Relaxed structures from a DFT study of interstitial H in Al8SbAs7 (F-43m)

They can include metastable forms and reference structures, such as a clean host or a free molecule. Learned potentials proposed many of the starting structures, and made any amorphous part.

A periodic cell (Al32As28HSb4, charge +1), relaxed in r2SCAN with forces of up to 0.44 eV/Å left:
65
Lattice="0 11.485 0 -11.485 0 0 0 0 11.485" pbc="T T T"
As -8.585 8.613 0.006
Sb -5.726 5.685 0.054
Al -4.194 1.405 1.33
Al -1.392 4.329 1.415
Al -10.038 7.187 1.428
Al -7.133 10.043 1.416
Al -10.016 1.492 1.481
Al -7.328 4.235 1.5
Al -4.233 7.239 1.493
Al -1.49 9.981 1.488
As -5.539 2.992 2.744
As -8.63 11.454 2.829
As -2.854 0.008 2.87
As 0.001 2.876 2.866
As -8.622 5.753 2.891
As -2.806 5.78 2.852
As -11.464 8.622 2.864
As -5.734 8.611 2.868
H -5.861 1.895 3.809
Al -10.014 4.261 4.249
Al -4.237 9.987 4.232
Al -1.416 1.435 4.307
Al -4.199 4.404 4.339
Al -7.159 7.178 4.312
Al -1.46 7.263 4.261
Al -10.054 10.036 4.317
Al -7.452 1.315 4.428
As -11.467 0.006 5.733
As -2.855 2.869 5.736
As -5.717 5.757 5.736
As -8.603 8.607 5.738
As -2.858 8.632 5.743
As -8.626 2.915 5.773
Sb -11.482 5.747 5.757
Sb -5.719 11.445 5.783
Al -10.054 1.424 7.187
Al -4.238 1.51 7.243
Al -7.132 4.328 7.185
Al -1.489 4.251 7.245
Al -9.977 7.231 7.245
Al -4.288 7.184 7.174
Al -1.411 10.058 7.17
Al -7.244 9.951 7.274
As -8.603 0.004 8.617
As -11.461 2.877 8.602
As -5.736 2.876 8.617
As -8.585 5.737 8.616
As -2.863 5.756 8.617
As -11.472 8.618 8.61
As -5.718 8.59 8.636
As -2.858 11.483 8.598
Al -7.158 1.427 10.047
Al -1.458 1.483 9.961
Al -4.231 4.25 9.987
Al -10.041 4.315 10.041
Al -7.211 7.204 10.024
Al -1.414 7.178 10.048
Al -9.975 9.984 9.995
Al -4.289 10.051 10.043
As -2.801 2.893 11.444
As -5.717 0.005 11.471
As -8.625 2.847 11.469
As -11.451 5.758 11.472
As -2.864 8.607 11.471
Sb 0.001 11.471 11.477

A periodic cell (Al32As28HSb4, charge -1), relaxed in r2SCAN:
65
Lattice="0 11.485 0 -11.485 0 0 0 0 11.485" pbc="T T T"
Sb -0.004 0.002 0.003
As -8.61 8.632 0.021
Al -4.295 1.421 1.426
Al -1.417 4.303 1.418
Al -10.031 7.163 1.417
Al -7.151 10.044 1.425
Al -9.979 1.492 1.486
Al -7.195 4.248 1.46
Al -4.251 7.207 1.453
Al -1.493 9.984 1.496
As -8.597 5.718 2.843
As -11.474 8.598 2.845
As -8.591 11.48 2.849
As -5.728 2.845 2.867
As -11.476 2.874 2.87
As -2.857 5.727 2.853
As -5.713 8.605 2.851
As -2.882 11.473 2.885
Al -1.459 7.208 4.246
Al -7.196 1.436 4.275
Al -1.423 1.42 4.298
Al -9.992 4.269 4.262
Al -4.29 4.286 4.292
Al -7.147 7.145 4.257
Al -10.043 10.043 4.261
Al -4.289 10.004 4.291
As -8.607 8.581 5.612
As -2.868 2.842 5.73
As -8.598 2.856 5.714
As -5.719 5.727 5.722
As -2.848 8.605 5.714
As -11.461 11.473 5.719
Sb -11.415 5.801 5.799
Sb -5.861 11.351 5.862
Al -7.145 4.266 7.146
Al -4.252 7.144 7.149
Al -10.037 1.432 7.159
Al -4.274 1.434 7.199
Al -1.462 4.242 7.2
Al -1.421 10.043 7.153
Al -9.838 7.345 7.328
Al -7.431 9.733 7.439
H -8.448 8.55 8.476
As -8.628 0.042 8.632
As -11.472 2.859 8.595
As -5.712 2.856 8.6
As -8.587 5.648 8.581
As -2.84 5.717 8.6
As -5.6 8.583 8.608
As -0.015 8.628 8.61
As -2.845 11.481 8.593
Al -7.345 7.366 9.817
Al -7.155 1.432 10.039
Al -1.487 1.496 9.981
Al -10.032 4.278 10.035
Al -4.266 4.274 9.996
Al -1.414 7.163 10.034
Al -9.974 9.984 9.976
Al -4.255 10.045 10.047
Sb -5.81 5.813 11.403
As -8.592 2.858 11.475
As -2.872 2.878 11.478
As -11.459 5.726 11.462
As -2.842 8.598 11.477
As -5.716 11.473 11.464

A periodic cell (Al32As28HSb4, charge +1), relaxed in r2SCAN with forces of up to 0.23 eV/Å left:
65
Lattice="0 11.485 0 -11.485 0 0 0 0 11.485" pbc="T T T"
H -1.083 10.41 0.087
Al -4.327 1.442 1.391
Al -1.44 4.317 1.417
Al -10.045 7.16 1.391
Al -7.17 10.046 1.416
Al -7.268 4.219 1.476
Al -4.302 7.185 1.51
Al -9.973 1.514 1.627
Al -1.625 9.863 1.612
As -2.87 0.037 2.846
As -5.741 2.868 2.845
As -8.619 5.746 2.846
As -11.45 8.617 2.845
As -0.033 2.889 2.892
As -2.876 5.729 2.866
As -5.759 8.611 2.865
As -8.598 11.455 2.891
Al -7.222 1.499 4.244
Al -9.989 4.265 4.244
Al -1.498 7.24 4.228
Al -4.247 9.988 4.228
Al -1.437 1.436 4.328
Al -4.324 4.304 4.3
Al -7.183 7.163 4.3
Al -10.051 10.051 4.328
Sb -5.725 0.002 5.721
As -8.606 2.881 5.723
As -2.889 2.869 5.729
As -5.745 5.742 5.726
Sb 0 5.762 5.722
As -8.619 8.599 5.729
As -2.865 8.621 5.724
As -0.003 11.483 5.737
Al -10.046 1.441 7.137
Al -4.312 7.176 7.148
Al -4.257 1.491 7.237
Al -7.174 4.313 7.16
Al -1.51 4.271 7.195
Al -9.996 7.231 7.237
Al -7.216 9.978 7.195
Al -1.434 10.053 7.163
As -8.58 0.017 8.552
As -11.47 2.907 8.551
As -5.755 2.872 8.604
As -8.615 5.732 8.604
As -2.877 5.754 8.591
As -5.733 8.61 8.591
As -0.017 8.613 8.612
As -2.874 11.471 8.612
Al -1.53 1.58 9.895
Al -9.908 9.956 9.895
Al -7.175 1.422 10.034
Al -10.065 4.313 10.034
Al -4.255 4.255 9.966
Al -7.231 7.232 9.966
Al -1.439 7.156 10.043
Al -4.331 10.049 10.043
Sb -11.31 0.176 11.294
As -8.667 2.82 11.464
As -2.873 2.883 11.468
Sb -5.773 5.713 11.463
As -0.005 5.736 11.47
As -8.604 8.614 11.468
As -2.932 8.556 11.472
As -5.751 11.482 11.47

A periodic cell (Al32As28HSb4, charge +1), relaxed in r2SCAN with forces of up to 0.65 eV/Å left:
65
Lattice="0 11.485 0 -11.485 0 0 0 0 11.485" pbc="T T T"
As -5.74 0.028 0
As -0.004 5.778 0.011
As -8.621 8.637 0.003
Al -10.001 1.526 1.447
Al -4.274 1.452 1.397
Al -7.241 4.301 1.443
Al -1.429 4.339 1.431
Al -10.054 7.202 1.434
Al -7.168 10.05 1.401
Al -4.237 7.261 1.494
Al -1.491 10.011 1.497
As -5.692 2.953 2.803
As -8.651 11.471 2.817
As -2.864 0.033 2.871
As -0.001 2.877 2.853
As -8.589 5.778 2.856
As -2.862 5.763 2.875
As -11.472 8.641 2.877
As -5.741 8.637 2.867
Al -6.976 1.279 3.937
Al -9.995 4.282 4.173
Al -1.47 7.245 4.25
Al -4.215 9.986 4.237
Al -1.427 1.453 4.312
Al -4.289 4.348 4.329
Al -7.163 7.201 4.311
Al -10.057 10.063 4.333
H -7.722 2.054 5.468
As -0.002 0.022 5.748
As -2.859 2.9 5.731
Sb -11.455 5.741 5.737
As -5.739 5.771 5.745
As -8.613 8.628 5.733
As -2.85 8.621 5.746
Sb -5.713 11.473 5.756
As -8.757 3.041 5.958
Al -4.242 1.54 7.225
Al -1.492 4.279 7.235
Al -4.306 7.207 7.176
Al -9.994 7.262 7.237
Al -7.26 10.006 7.233
Al -1.44 10.074 7.177
Al -10.137 1.413 7.272
Al -7.141 4.431 7.275
As -8.612 0.024 8.623
As -2.883 0.027 8.602
As -5.742 2.897 8.615
As -2.864 5.78 8.603
As -0.011 8.634 8.606
As -5.734 8.657 8.603
As -0.027 2.911 8.652
As -8.627 5.807 8.661
Al -1.512 1.506 10.001
Al -4.235 4.28 9.982
Al -7.223 7.291 10.003
Al -9.999 10.002 9.988
Al -7.169 1.456 10.052
Al -10.064 4.348 10.071
Al -1.434 7.201 10.056
Al -4.309 10.082 10.052
Sb -0.007 0.011 11.474
As -8.609 2.9 11.462
As -2.86 2.909 11.48
Sb -5.72 5.784 11.465
As -2.869 8.644 11.478

A periodic cell (Al32As28HSb4, charge -1), relaxed in r2SCAN with forces of up to 0.10 eV/Å left:
65
Lattice="0 11.485 0 -11.485 0 0 0 0 11.485" pbc="T T T"
As -5.712 0.016 0.01
As -2.842 2.88 0.009
As -11.453 5.762 0.014
As -8.577 8.635 0.001
As -2.869 8.593 0.017
Sb -11.454 11.475 0.018
Sb -5.845 5.6 0.149
Al -4.265 1.438 1.448
Al -1.42 4.327 1.439
Al -10.041 7.238 1.437
Al -7.143 10.063 1.446
Al -9.946 1.525 1.521
Al -4.277 7.188 1.486
Al -1.486 9.991 1.503
Al -7.456 4.055 1.765
As -2.837 0.01 2.888
As -5.638 2.855 2.919
As -0.023 2.87 2.851
H -8.574 3.105 2.874
As -2.844 5.756 2.885
As -8.595 5.919 2.898
As -11.473 8.638 2.891
As -5.698 8.639 2.88
As -8.578 11.48 2.885
Al -9.757 4.107 4.063
Al -7.22 1.533 4.244
Al -1.407 1.449 4.324
Al -4.262 4.32 4.337
Al -7.136 7.241 4.343
Al -1.426 7.202 4.283
Al -4.202 9.995 4.271
Al -10.022 10.066 4.322
Sb -11.362 5.642 5.658
Sb -5.724 11.475 5.75
As -11.453 0.018 5.757
As -8.55 2.867 5.815
As -2.834 2.882 5.768
As -5.716 5.761 5.754
As -8.591 8.641 5.774
As -2.823 8.599 5.763
Al -10.022 1.449 7.199
Al -4.226 1.491 7.241
Al -7.136 4.323 7.209
Al -1.439 4.284 7.229
Al -9.985 7.203 7.21
Al -4.281 7.178 7.199
Al -1.401 10.056 7.184
Al -7.2 9.988 7.275
As -8.585 0.01 8.627
As -11.464 2.881 8.628
As -5.703 2.88 8.63
As -2.851 5.746 8.636
As -8.583 5.759 8.628
As -11.462 8.602 8.608
As -2.844 11.48 8.627
As -5.714 8.592 8.66
Al -1.461 1.492 10.01
Al -10.033 4.324 10.048
Al -4.259 4.278 10.047
Al -9.967 9.992 9.989
Al -7.149 1.444 10.055
Al -7.184 7.185 10.065
Al -1.414 7.18 10.064
Al -4.284 10.049 10.072
As -8.621 2.857 11.435

A periodic cell (Al32As28HSb4, charge -1), relaxed in r2SCAN with forces of up to 0.13 eV/Å left:
65
Lattice="0 11.485 0 -11.485 0 0 0 0 11.485" pbc="T T T"
As -5.742 0 0.004
As -8.61 2.876 0.016
As -2.871 2.871 0.007
As -2.866 8.615 0.016
As -8.608 8.621 0.08
Al -4.308 1.434 1.44
Al -1.434 4.308 1.434
Al -10.009 1.478 1.478
Al -7.204 4.273 1.469
Al -10.057 7.169 1.455
Al -4.265 7.217 1.476
Al -1.471 10.021 1.471
Al -7.166 10.061 1.464
As -8.614 0.013 2.875
As -2.874 0 2.875
As -5.741 2.868 2.874
As -0.006 2.872 2.872
As -8.612 5.726 2.866
As -2.871 5.737 2.872
As -5.729 8.613 2.875
As -0.015 8.615 2.866
Al -1.44 1.434 4.308
Al -7.213 1.466 4.275
Al -10.012 4.268 4.268
Al -4.308 4.302 4.308
Al -7.17 7.16 4.284
Al -1.474 7.215 4.267
Al -4.276 10.014 4.276
Al -10.066 10.057 4.284
As -0.004 0 5.741
As -8.614 2.867 5.727
As -2.873 2.869 5.742
As -5.742 5.738 5.742
As -8.62 8.607 5.657
As -2.874 8.612 5.728
Sb -11.398 5.83 5.814
Sb -5.837 11.39 5.839
Al -10.066 1.457 7.169
Al -4.274 1.467 7.214
Al -7.165 4.275 7.165
Al -1.467 4.274 7.204
Al -4.284 7.161 7.17
Al -1.465 10.061 7.165
Al -9.853 7.372 7.376
Al -7.382 9.844 7.382
As -2.874 0.014 8.614
As -8.621 0.083 8.621
As -5.728 2.867 8.615
As -0.015 2.875 8.611
As -8.606 5.657 8.608
As -2.865 5.726 8.611
H -8.62 8.598 8.615
As -5.658 8.605 8.621
As -0.082 8.621 8.608
Al -7.37 7.366 9.859
Al -9.867 9.863 9.865
Al -1.477 1.478 10.01
Al -4.265 4.267 10.011
Al -7.169 1.457 10.066
Al -10.058 4.285 10.059
Al -1.456 7.169 10.058
Al -4.285 10.056 10.066
Sb -5.809 5.827 11.402
Sb -11.405 11.421 11.406
As -11.482 5.744 11.482

A periodic cell (Al32As28HSb4, charge +1), relaxed in r2SCAN with forces of up to 0.60 eV/Å left:
65
Lattice="0 11.485 0 -11.485 0 0 0 0 11.485" pbc="T T T"
Sb -11.454 0.005 0.023
As -8.606 2.895 0.042
As -2.826 2.867 0.024
As -11.451 5.736 0.006
Sb -5.708 5.739 0.018
As -8.565 8.594 0.038
As -5.675 11.462 0.054
Al -4.245 1.429 1.478
Al -9.96 1.471 1.535
Al -7.195 4.261 1.533
Al -1.391 4.309 1.45
Al -10.027 7.156 1.451
Al -4.213 7.235 1.508
Al -7.154 10.045 1.472
Al -1.468 9.979 1.504
As -11.453 2.866 2.889
As -5.699 2.864 2.89
As -8.587 5.735 2.885
As -2.839 5.731 2.881
As -11.457 8.599 2.873
As -5.71 8.61 2.886
As -8.579 11.473 2.901
As -2.836 11.472 2.893
Al -1.413 1.426 4.311
Al -7.199 1.49 4.265
Al -9.962 4.246 4.267
Al -4.273 4.306 4.327
Al -7.136 7.145 4.299
Al -1.469 7.229 4.26
Al -10.034 10.033 4.307
Al -4.221 9.987 4.274
As -2.841 2.86 5.75
As -8.604 8.553 5.699
As -11.483 11.463 5.722
Sb -5.711 0.007 5.765
As -8.571 2.872 5.76
Sb -11.465 5.733 5.751
As -5.705 5.738 5.751
As -2.842 8.607 5.761
Al -10.1 1.468 7.098
Al -7.168 9.872 7.141
Al -1.463 4.239 7.243
Al -7.152 4.332 7.181
Al -9.968 7.214 7.243
Al -4.275 7.165 7.184
Al -1.407 10.041 7.184
Al -4.195 1.473 7.253
As -8.787 11.257 8.393
As -11.445 2.868 8.627
As -5.662 2.923 8.604
As -8.577 5.743 8.629
As -2.819 5.755 8.615
As -11.46 8.6 8.619
As -5.702 8.601 8.629
As -2.823 11.475 8.63
H -7.769 0.637 9.107
Al -1.456 1.492 10.007
Al -10.023 4.323 10.049
Al -4.169 4.284 10.022
Al -7.197 7.228 10.009
Al -4.266 10.05 10.047
Al -1.402 7.168 10.07
Al -10.008 9.919 10.078
Al -6.861 1.716 10.34
As -2.844 8.612 11.484

A periodic cell (Al32As28HSb4, charge +1), relaxed in r2SCAN:
65
Lattice="0 11.485 0 -11.485 0 0 0 0 11.485" pbc="T T T"
As -8.91 3.09 0.2
Al -4.327 1.44 1.397
Al -1.489 4.32 1.408
Al -10.102 7.185 1.408
Al -7.231 10.032 1.398
Al -7.228 4.316 1.542
Al -4.295 7.231 1.461
Al -1.534 9.986 1.464
Al -10.129 1.435 1.567
As -2.909 0.003 2.836
As -5.767 2.856 2.842
As -2.921 5.743 2.843
As -5.789 8.614 2.833
As -0.038 8.618 2.844
As -0.083 2.891 2.878
As -8.668 5.771 2.864
As -8.647 11.468 2.85
Al -7.27 1.485 4.219
Al -10.037 4.256 4.232
Al -1.538 7.238 4.217
Al -4.284 9.983 4.21
Al -1.488 1.421 4.295
Al -4.35 4.31 4.279
Al -7.21 7.181 4.285
Al -10.098 10.044 4.287
As -0.039 -0.001 5.712
As -8.649 2.868 5.703
As -2.903 2.881 5.698
As -5.78 5.742 5.706
Sb -0.042 5.753 5.714
As -8.659 8.601 5.698
As -2.91 8.614 5.714
Sb -5.773 11.478 5.707
Al -10.093 1.443 7.12
Al -7.23 4.317 7.115
Al -4.344 7.166 7.136
Al -1.467 10.047 7.139
Al -4.25 1.48 7.173
Al -1.53 4.251 7.199
Al -10.034 7.238 7.205
Al -7.261 9.949 7.17
As -5.738 2.903 8.532
As -8.67 11.443 8.534
As -0.034 2.864 8.573
As -8.649 5.737 8.575
As -2.903 5.748 8.577
As -5.769 8.601 8.578
As -0.042 8.616 8.583
As -2.901 11.475 8.581
Al -6.916 1.146 9.711
Al -1.529 1.489 9.955
Al -4.256 4.25 9.969
Al -10.185 4.398 9.974
Al -7.273 7.232 9.954
Al -1.484 7.188 10.018
Al -10.026 9.967 9.973
Al -4.318 10.017 10.014
H -8.046 2.162 10.792
Sb -5.778 5.734 11.437
Sb -0.038 11.475 11.442
As -2.895 2.867 11.455
As -0.074 5.775 11.469
As -8.65 8.598 11.457
As -2.908 8.605 11.455
As -5.744 11.445 11.468

A periodic cell (Al32As28HSb4, charge -1), relaxed in r2SCAN with forces of up to 0.14 eV/Å left:
65
Lattice="0 11.485 0 -11.485 0 0 0 0 11.485" pbc="T T T"
Sb -5.636 5.836 0.093
Sb -0.117 11.354 0.128
Al -4.31 1.452 1.41
Al -7.203 4.268 1.448
Al -1.413 4.29 1.406
Al -10.019 7.162 1.411
Al -7.183 10.056 1.41
Al -10.021 1.452 1.457
Al -4.035 7.435 1.635
Al -1.725 9.746 1.682
H -2.851 8.623 2.623
As -8.602 0.007 2.852
As -2.895 0.072 2.878
As -11.466 2.871 2.853
As -5.74 2.875 2.851
As -8.596 5.73 2.853
As -2.824 5.682 2.869
As -11.4 8.576 2.879
As -5.786 8.648 2.868
Al -7.219 1.49 4.24
Al -9.983 4.252 4.242
Al -1.502 7.261 4.2
Al -4.213 9.974 4.201
Al -1.42 1.446 4.294
Al -4.297 4.298 4.288
Al -7.172 7.175 4.286
Al -10.023 10.049 4.295
As -11.47 -0.001 5.718
As -8.601 2.869 5.739
As -2.859 2.871 5.727
Sb -11.481 5.746 5.735
As -5.73 5.743 5.714
As -8.599 8.609 5.727
As -2.857 8.617 5.742
Sb -5.728 11.479 5.737
Al -10.043 1.425 7.167
Al -4.243 1.505 7.228
Al -1.472 4.228 7.227
Al -7.158 4.311 7.162
Al -9.967 7.226 7.227
Al -4.297 7.175 7.152
Al -7.242 9.996 7.227
Al -1.419 10.05 7.156
As -2.85 0.009 8.585
As -11.473 2.84 8.622
As -5.734 2.89 8.617
As -8.582 5.734 8.617
As -2.864 5.726 8.579
As -11.463 8.617 8.587
As -5.745 8.607 8.58
As -8.628 11.481 8.624
Al -7.171 1.432 10.037
Al -1.458 1.436 10.029
Al -10.037 4.295 10.037
Al -4.258 4.29 10.016
Al -7.184 7.212 10.014
Al -1.411 7.152 9.987
Al -10.037 10.012 10.028
Al -4.317 10.062 9.985
As -2.869 8.604 11.315
As -8.611 2.857 11.472
As -2.859 2.869 11.458
As -11.47 5.74 11.458
As -8.603 8.613 11.457
As -5.731 11.482 11.46

A periodic cell (Al64As56HSb8, charge +1), relaxed in r2SCAN:
129
Lattice="-11.485 0 11.485 0 11.485 11.485 -11.485 11.485 0" pbc="T T T"
As -8.663 11.443 2.824
As -5.74 2.871 2.87
As -0.034 2.868 2.872
As -8.616 5.748 2.868
As -2.878 5.739 2.871
As -5.755 8.603 2.869
Al -4.318 4.311 4.308
Al -7.18 7.164 4.313
Al -10.081 10.028 4.32
Al -12.937 12.91 4.316
As -8.617 2.87 5.746
As -2.881 2.873 5.738
Sb -11.482 5.739 5.746
As -5.747 5.74 5.744
As -14.355 8.616 5.746
As -8.618 8.607 5.739
As -2.882 8.622 5.745
As -11.491 11.485 5.741
Sb -0.024 5.754 5.754
Sb -5.726 11.441 5.783
As -8.663 14.403 5.781
Al -7.18 4.308 7.171
Al -9.992 7.231 7.246
Al -4.32 7.175 7.17
Al -12.92 10.051 7.175
Al -10.079 12.907 7.197
Al -15.736 12.975 7.233
Al -12.996 15.733 7.239
Al -7.257 9.954 7.273
As -11.484 2.867 8.615
As -5.751 2.87 8.608
As -14.358 5.748 8.614
As -8.613 5.73 8.621
As -2.881 5.756 8.613
As -17.223 8.617 8.61
As -11.492 8.613 8.614
As -5.743 8.587 8.639
As -0.011 8.615 8.61
As -14.355 11.481 8.61
As -8.618 11.488 8.62
As -2.883 11.481 8.604
As -11.478 14.368 8.609
As -5.753 14.357 8.625
Al -10.068 4.314 10.049
Al -7.239 7.206 10.02
Al -15.79 10.048 10.043
Al -9.992 9.98 9.996
Al -18.659 12.912 10.038
Al -12.955 12.969 9.969
Al -15.736 15.729 9.977
Al -10.043 15.799 10.049
Al -12.919 18.661 10.05
Al -12.919 7.176 10.051
Al -4.32 10.056 10.052
Al -7.18 12.914 10.063
As -14.309 14.376 11.449
As -8.64 2.844 11.47
As -11.493 5.742 11.484
As -20.096 8.62 11.482
As -14.358 8.613 11.479
As -8.613 8.605 11.496
As -2.883 8.611 11.471
As -17.223 11.487 11.474
Sb -11.482 11.481 11.487
As -5.747 11.482 11.486
Sb -0.024 11.471 11.472
As -8.616 14.358 11.48
As -2.878 14.354 11.488
Sb -17.222 17.188 11.522
As -11.47 17.239 11.472
Sb -5.75 17.228 11.484
Al -15.693 12.881 12.82
Al -12.933 4.316 12.91
Al -10.068 7.177 12.912
Al -18.637 10.035 12.901
Al -7.18 10.055 12.918
Al -4.318 12.918 12.915
Al -12.886 15.805 12.906
Al -10.044 18.662 12.912
Al -15.734 7.232 12.972
Al -12.976 9.982 12.976
Al -21.528 12.984 12.966
Al -9.988 12.978 12.977
Al -18.826 15.743 12.968
Al -7.237 15.732 12.98
Al -15.737 18.732 12.983
Al -12.997 21.471 12.978
As -17.022 14.511 14.196
As -14.31 17.26 14.337
As -11.48 20.1 14.343
As -8.64 5.756 14.382
As -11.483 8.612 14.359
As -5.75 8.617 14.357
As -14.348 11.49 14.358
As -8.616 11.48 14.356
As -2.881 11.488 14.353
As -11.485 14.359 14.352
H -17.437 13.44 15.257
Al -12.992 7.242 15.73
Al -15.736 9.979 15.708
Al -7.24 12.981 15.731
Al -21.528 15.744 15.725
Al -9.988 15.734 15.732
Al -12.956 18.741 15.742
Al -15.736 21.477 15.736
Al -10.055 10.055 15.792
Al -12.902 12.92 15.792
Al -15.696 15.887 15.831
Al -18.657 18.672 15.799
Al -19.004 12.748 15.963
As -8.618 8.616 17.222
As -11.485 11.485 17.226
Sb -5.748 11.487 17.225
As -14.349 14.353 17.222
As -17.223 17.236 17.225
Al -12.92 10.057 18.654
Al -10.056 12.919 18.656
Al -15.738 13.002 18.732
Al -12.977 15.736 18.73
Al -18.636 15.809 18.676
Al -21.479 18.726 18.718
Al -15.79 18.668 18.664
Al -18.723 21.477 18.718
As -8.618 11.489 20.094
As -20.096 17.229 20.091
Al -12.992 12.98 21.469
Al -15.733 15.739 21.48
Al -18.718 18.725 21.471
Al -21.479 21.476 21.468

A periodic cell (Al64As56HSb8, charge -1), relaxed in r2SCAN:
129
Lattice="-11.485 0 11.485 0 11.485 11.485 -11.485 11.485 0" pbc="T T T"
Sb -0.014 0.007 0.009
As -2.899 2.896 0.014
As -8.631 8.638 0.035
As -2.902 0.01 2.899
As -5.746 2.872 2.879
As -0.018 2.893 2.894
As -8.614 5.746 2.871
As -2.882 5.74 2.873
As -11.485 8.621 2.869
As -5.744 8.615 2.87
As -8.619 11.488 2.868
Al -4.316 4.31 4.313
Al -7.177 7.179 4.307
Al -10.058 10.06 4.309
Al -12.928 12.922 4.319
As -8.61 2.871 5.741
As -2.885 2.869 5.744
As -5.749 5.749 5.747
As -14.353 8.623 5.729
As -8.618 8.618 5.738
As -2.871 8.615 5.744
As -11.486 11.487 5.748
Al -7.176 4.307 7.176
Al -9.995 7.237 7.236
Al -4.309 7.178 7.175
Al -7.237 9.996 7.235
Al -12.924 10.054 7.173
Al -15.78 12.941 7.199
Al -10.052 12.925 7.172
Al -12.968 15.753 7.213
As -8.639 0.056 8.64
As -11.487 2.87 8.62
As -5.741 2.871 8.611
As -8.617 5.739 8.615
As -2.872 5.746 8.613
As -17.093 8.61 8.616
As -11.491 8.617 8.614
As -5.739 8.618 8.616
As -0.029 8.634 8.628
As -14.352 11.499 8.603
As -8.616 11.492 8.614
As -2.869 11.487 8.618
As -11.49 14.356 8.607
As -8.612 17.144 8.606
Al -7.238 7.237 9.994
Al -9.996 9.997 9.995
Al -12.981 12.985 9.985
Al -15.733 15.733 9.987
Al -12.921 18.665 10.05
Al -10.058 4.311 10.057
Al -12.923 7.175 10.051
Al -15.752 10.064 10.061
Al -4.31 10.06 10.057
Al -18.659 12.931 10.055
Al -7.174 12.925 10.05
Al -10.053 15.772 10.052
As -8.621 2.871 11.487
As -11.486 5.75 11.485
As -14.35 8.608 11.496
As -8.615 8.617 11.49
As -2.87 8.62 11.484
As -17.228 11.479 11.476
Sb -11.492 11.495 11.492
As -5.75 11.487 11.484
As -14.355 14.359 11.493
As -8.608 14.356 11.49
Sb -17.227 17.226 11.49
As -11.474 17.234 11.474
Al -12.925 4.32 12.921
Al -10.053 7.175 12.922
Al -18.66 10.056 12.923
Al -7.174 10.054 12.924
Al -15.8 12.912 12.908
Al -4.321 12.923 12.926
Al -12.907 15.805 12.907
Al -10.05 18.666 12.922
Al -15.764 7.211 12.954
Al -12.982 9.988 12.983
Al -21.499 12.992 12.991
Al -9.984 12.984 12.982
Al -18.727 15.726 12.979
Al -7.213 15.759 12.96
Al -15.729 18.727 12.978
Al -12.998 21.497 12.996
As -8.618 5.732 14.351
As -11.494 8.608 14.352
As -5.732 8.621 14.355
As -14.356 11.497 14.356
As -8.604 11.496 14.354
As -17.216 14.355 14.354
As -11.494 14.359 14.354
As -14.353 17.221 14.352
Al -15.731 9.99 15.73
Al -18.727 12.982 15.726
Al -9.987 15.732 15.732
Al -12.978 18.729 15.727
Al -12.965 7.214 15.753
Al -10.058 10.061 15.759
Al -12.908 12.911 15.8
Al -7.2 12.944 15.775
Al -21.507 15.773 15.77
Al -15.797 15.801 15.797
Al -18.649 18.649 15.761
Al -15.793 21.519 15.791
As -8.619 8.606 17.112
Sb -17.226 11.493 17.223
As -11.476 11.479 17.229
As -20.102 14.358 17.219
As -14.354 14.355 17.216
As -17.226 17.232 17.227
Sb -11.49 17.226 17.223
Sb -22.914 17.313 17.313
Sb -17.368 22.856 17.363
Al -18.651 15.774 18.649
Al -15.755 18.649 18.646
Al -12.921 10.055 18.661
Al -10.054 12.93 18.659
Al -15.728 12.982 18.725
Al -12.978 15.726 18.725
Al -21.33 18.846 18.829
Al -18.923 21.237 18.933
H -19.959 20.035 19.996
As -17.22 14.358 20.1
As -14.35 17.215 20.102
Al -18.853 18.881 21.296
Al -12.995 12.995 21.497
Al -15.778 15.779 21.507
Al -21.469 21.48 21.47
Sb -17.334 17.327 22.894
